Simulation summary

Br1 Cl5 Cs1 Sn1 Tl1 [Imm2]
functional: DFT-PBEsol
mean electron mass: 0.47 electron masses

Au3 B1 Ca1 [P-6m2]
functional: vdW-DF-C09
density of states within about 0.2 eV of the Fermi level: 0.373 states/eV per atom